Q: What does transition-state theory on r2SCAN+rVV10 give for the reaction Ru(EtCp)2 → C14H17Ru* + H* (by C-H scission; Ru(EtCp)2 = bis(ethylcyclopentadienyl)ruthenium) at a full inhibitor layer of ethanethiol (bound by EtSH → C2H5S* + ½ H2; 6.3 per nm²), less one molecule per cell, on clean Ru(0001) (cell footprint 1.57 nm², gas pressure set to 10 Pa) (remark: not checked against measurements; an unconfirmed saddle; assumes that the H is carried off; with estimated vibrations)?
A: The log10 of the net rate per site in s⁻¹ at 150 °C, ignoring competing reactions is -3.7, the log10 of the net rate per site in s⁻¹ at 250 °C, ignoring competing reactions is -3.3 and the log10 of the net rate per site in s⁻¹ at 350 °C, ignoring competing reactions is -3.0.

Q: What does transition-state theory on rev-vdW-DF2//r2SCAN+rVV10 give for the reaction benzotriazole → C6H4N3* + H* (by N-H scission, opening one of the surface's Si-N bonds) on amorphous Si3N4 with 4.3 NH2 and 4.3 NH per nm² (1.16 nm² cell, gas at 10 Pa) (remark: this method missed its lab check on sticking probabilities; its edge-sharing tetrahedra may be unusually reactive; one patch of a glass that a learned potential made; the product can fall back, so it assumes a further step that takes 1 s; the slab has a lower form; with estimated vibrations)?
A: The log10 of the net rate per site in s⁻¹ at 150 °C, ignoring competing reactions is -5.2, the log10 of the net rate per site in s⁻¹ at 250 °C, ignoring competing reactions is -6.7, the log10 of the net rate per site in s⁻¹ at 350 °C, ignoring competing reactions is -7.8 and the log10 of the net rate per site in s⁻¹ at 450 °C, ignoring competing reactions is -8.5.

Task: estimate the transition-state theory on HSE06-D3(BJ)//r2SCAN+rVV10 result for the reaction Mo(CO)5* + H2 → Mo(CO)5(H2) (which leaves the surface) on AlN(0001), with NH2 on three in four of the top Al atoms and NH3 on the rest, carrying the product of Mo(CO)6 → Mo(CO)5* + CO (cell footprint 1.00 nm², gas pressure set to 10 Pa) (remark: not checked against measurements; the polar slab has an unscreened field).
Answer: log10 of the net rate per site in s⁻¹ at 150 °C, ignoring competing reactions -6.7, log10 of the net rate per site in s⁻¹ at 250 °C, ignoring competing reactions -4.6, log10 of the net rate per site in s⁻¹ at 350 °C, ignoring competing reactions -3.1 and log10 of the net rate per site in s⁻¹ at 450 °C, ignoring competing reactions -2.0

Task: estimate the transition-state theory on optB88-vdW//r2SCAN+rVV10 result for the reaction C3H9Si* + H2 → C3H10Si + H* at a full inhibitor layer of (diethylamino)trimethylsilane (bound by SiMe3(NEt2) + H* → SiC3H9* + C4H11N; 0.7 per nm²) on methylated amorphous SiO₂ with 2.8 Si-CH₃/nm² and 1.4 OH/nm² (model of SiOCH) (cell footprint 1.45 nm², gas pressure set to 10 Pa) (remark: r2SCAN+rVV10 missed its lab check on layers' densities and losses; one patch of a glass that a learned potential made; the slab may have a lower form).
Answer: log10 of the net rate per site in s⁻¹ at 150 °C, ignoring competing reactions -27.8, log10 of the net rate per site in s⁻¹ at 250 °C, ignoring competing reactions -22.0, log10 of the net rate per site in s⁻¹ at 350 °C, ignoring competing reactions -18.0 and log10 of the net rate per site in s⁻¹ at 450 °C, ignoring competing reactions -15.1

Q: What does transition-state theory on r2SCAN+rVV10 give for the reaction O-H* + BuCN → O-(BuCN·H)* (BuCN = pentanenitrile) on a-HfO₂ slab with 6.7 surface OH per nm² (cell footprint 1.19 nm², gas pressure set to 10 Pa) (remark: this method missed its lab check on sticking probabilities; one patch of a glass that a learned potential made; the product can fall back, so it assumes a further step that takes 1 s)?
A: The log10 of the net rate per site in s⁻¹ at 150 °C, ignoring competing reactions is -4.8, the log10 of the net rate per site in s⁻¹ at 250 °C, ignoring competing reactions is -4.8, the log10 of the net rate per site in s⁻¹ at 350 °C, ignoring competing reactions is -6.4 and the log10 of the net rate per site in s⁻¹ at 450 °C, ignoring competing reactions is -7.7.

Task: estimate the transition-state theory on rev-vdW-DF2//r2SCAN+rVV10 result for the reaction MoO2Cl2 → MoO2Cl* + Cl* at a full inhibitor layer of hexafluoroacetylacetone (enol) (bound by Hhfac → C5HO2F6* + ½ H2; 2.8 per nm²) on clean (100)-oriented TiN surface (cell footprint 1.78 nm², gas pressure set to 10 Pa) (remark: not checked against measurements; an unconfirmed saddle; its electronic state is in doubt; the product can fall back, so it assumes a further step that takes 1 s; with estimated vibrations).
Answer: log10 of the net rate per site in s⁻¹ at 250 °C, ignoring competing reactions -21.0, log10 of the net rate per site in s⁻¹ at 400 °C, ignoring competing reactions -19.5 and log10 of the net rate per site in s⁻¹ at 550 °C, ignoring competing reactions -18.5

Q: What does transition-state theory on optB88-vdW//r2SCAN+rVV10 give for the reaction Hacac → C5H7O2* + H* (by C-H scission; Hacac = acetylacetone (enol)) on bare W(110) (1.13 nm² cell, gas at 10 Pa) (remark: r2SCAN+rVV10 missed its lab check on sticking probabilities)?
A: The log10 of the net rate per site in s⁻¹ at 150 °C, ignoring competing reactions is 4.4, the log10 of the net rate per site in s⁻¹ at 250 °C, ignoring competing reactions is 4.4, the log10 of the net rate per site in s⁻¹ at 350 °C, ignoring competing reactions is 4.3 and the log10 of the net rate per site in s⁻¹ at 450 °C, ignoring competing reactions is 4.3.

Q: What does transition-state theory on r2SCAN+rVV10 give for the reaction [C4H9O3P]H* + MoO2Cl2 → [C4H9O3P]MoO2Cl* + HCl at a full inhibitor layer of butylphosphonic acid (bound by BuPO3H2 + OH* → PC4H10O3* + H2O; 3.4 per nm²) on amorphous MoO₃ with 4.1 OH/nm² (model of the native oxide on Mo) (cell footprint 1.46 nm², gas pressure set to 10 Pa) (remark: not checked against measurements; a chelated product may be lower; from a constrained structure, not a true saddle; one patch of a glass that a learned potential made; with estimated vibrations)?
A: The log10 of the net rate per site in s⁻¹ at 250 °C, ignoring competing reactions is 0.5, the log10 of the net rate per site in s⁻¹ at 400 °C, ignoring competing reactions is 0.1 and the log10 of the net rate per site in s⁻¹ at 550 °C, ignoring competing reactions is -0.1.

Q: What does transition-state theory on optB88-vdW//r2SCAN+rVV10 give for the reaction MoCl5 → MoCl4* + Cl* at a full inhibitor layer of (dimethylamino)dimethyl(octyl)silane (bound by SiMe2(nOct)(NMe2) + H* → SiC10H23* + C2H7N; 2.7 per nm²), less one molecule per cell, on a-Al₂O₃ slab with 7.2 surface OH per nm² (cell footprint 1.11 nm², gas pressure set to 10 Pa) (remark: not checked against measurements; energies may be too low, as the slab itself rearranged; from a constrained structure, not a true saddle; in the adsorbed product the ligand only bridges to the surface; one patch of a glass that a learned potential made; the product can fall back, so it assumes a further step that takes 1 s; the slab has a lower form; the top may be a constrained point on the way into the layer; with estimated vibrations)?
A: The log10 of the net rate per site in s⁻¹ at 250 °C, ignoring competing reactions is -5.4, the log10 of the net rate per site in s⁻¹ at 400 °C, ignoring competing reactions is -7.3 and the log10 of the net rate per site in s⁻¹ at 550 °C, ignoring competing reactions is -8.5.

Task: estimate the transition-state theory on rev-vdW-DF2//r2SCAN+rVV10 result for the reaction SiMe3Cl → SiMe3* + Cl* (SiMe3Cl = chlorotrimethylsilane) on clean Mo(110) (cell footprint 1.12 nm², gas pressure set to 10 Pa) (remark: this method missed its lab check on sticking probabilities).
Answer: log10 of the net rate per site in s⁻¹ at 150 °C, ignoring competing reactions 3.7, log10 of the net rate per site in s⁻¹ at 250 °C, ignoring competing reactions 3.1, log10 of the net rate per site in s⁻¹ at 350 °C, ignoring competing reactions 2.7 and log10 of the net rate per site in s⁻¹ at 450 °C, ignoring competing reactions 2.2

Q: What does transition-state theory on optB88-vdW//r2SCAN+rVV10 give for the reaction O-H* + Hf(MeCp)2Me(OMe) → O-Hf(MeCp)2Me* + MeOH (Hf(MeCp)2Me(OMe) = methoxo(methyl)bis(methylcyclopentadienyl)hafnium) on hydroxylated m-ZrO₂(-111) surface (4.5 bridging OH/nm²) (cell footprint 1.33 nm², gas pressure set to 10 Pa) (remark: r2SCAN+rVV10 missed its lab check on sticking probabilities; a lower path may exist; includes a rearrangement of the surface)?
A: The log10 of the net rate per site in s⁻¹ at 150 °C, ignoring competing reactions is 4.1, the log10 of the net rate per site in s⁻¹ at 250 °C, ignoring competing reactions is 4.0, the log10 of the net rate per site in s⁻¹ at 350 °C, ignoring competing reactions is 3.6 and the log10 of the net rate per site in s⁻¹ at 450 °C, ignoring competing reactions is 2.7.

Task: estimate the transition-state theory on rev-vdW-DF2//r2SCAN+rVV10 result for the reaction [C6H5N]H* + CoCp2 → [C6H5N]Co(C5H5)* + CpH (CoCp2 = bis(cyclopentadienyl)cobalt) at a full inhibitor layer of aniline (bound by aniline → C6H6N* + ½ H2; 2.0 per nm²) on clean Co(0001) (cell footprint 1.47 nm², gas pressure set to 10 Pa) (remark: not checked against measurements; a spectator ligand has slipped on or left its metal; its electronic state is in doubt; with estimated vibrations).
Answer: log10 of the net rate per site in s⁻¹ at 150 °C, ignoring competing reactions -11.3, log10 of the net rate per site in s⁻¹ at 250 °C, ignoring competing reactions -9.4 and log10 of the net rate per site in s⁻¹ at 350 °C, ignoring competing reactions -8.1

Q: What does transition-state theory on optB88-vdW//r2SCAN+rVV10 give for the reaction [C5H7O2]* + Ru(tmm)(CO)3 → [C5H7O2]Ru(tmm)(CO)2* + CO (Ru(tmm)(CO)3 = tricarbonyl(trimethylenemethane)ruthenium) at a full inhibitor layer of acetylacetone (enol) (bound by Hacac + OH* → C5H7O2* + H2O; 2.8 per nm²) on Co native oxide surface model: wurtzite CoO(0001), 5.7 OH/nm², all bridging (cell footprint 1.40 nm², gas pressure set to 10 Pa) (remark: not checked against measurements; from a constrained structure, not a true saddle; other bonds change too; the final products' energy is unknown; this method nearly closes the oxide's gap; with estimated vibrations)?
A: The log10 of the net rate per site in s⁻¹ at 150 °C, ignoring competing reactions is -47.3, the log10 of the net rate per site in s⁻¹ at 250 °C, ignoring competing reactions is -38.4 and the log10 of the net rate per site in s⁻¹ at 350 °C, ignoring competing reactions is -32.3.

Task: estimate the transition-state theory on r2SCAN+rVV10 result for the reaction C2H3O2* → C2H3O* + O* at a full inhibitor layer of acetic acid (bound by AcOH → C2H3O2* + ½ H2; 6.7 per nm²) on bare Cu(111) (1.48 nm² cell) (remark: this method missed its lab check on layers' densities and losses; faster ways of decomposing weren't searched; the product can fall back, so it assumes a further step that takes 1 s; the products may lie far above their lowest places).
Answer: log10 of the net rate per site in s⁻¹ at 150 °C, ignoring competing reactions -26.5, log10 of the net rate per site in s⁻¹ at 250 °C, ignoring competing reactions -21.5, log10 of the net rate per site in s⁻¹ at 350 °C, ignoring competing reactions -18.0 and log10 of the net rate per site in s⁻¹ at 450 °C, ignoring competing reactions -15.5

Task: estimate the transition-state theory on rev-vdW-DF2//r2SCAN+rVV10 result for the reaction C3H9OSi* + H2 → C3H10OSi + H* at a full inhibitor layer of (dimethylamino)trimethylsilane (bound by SiMe3(NMe2) + H* → SiC3H9* + C2H7N; 2.7 per nm²) on amorphous WO3 with 4.1 OH per nm² (a model of tungsten's native oxide) (1.46 nm² cell, gas at 10 Pa) (remark: r2SCAN+rVV10 missed its lab check on layers' densities and losses; one patch of a glass that a learned potential made; the loss may only thin the layer; with estimated vibrations).
Answer: log10 of the net rate per site in s⁻¹ at 150 °C, ignoring competing reactions -24.9, log10 of the net rate per site in s⁻¹ at 250 °C, ignoring competing reactions -19.7, log10 of the net rate per site in s⁻¹ at 350 °C, ignoring competing reactions -16.2 and log10 of the net rate per site in s⁻¹ at 450 °C, ignoring competing reactions -13.6